DFT results

At the HSE06 hybrid DFT level, Rb2LiYCl6 (Fm-3m) shows a calculated E<sub>g</sub> of 6.35 eV.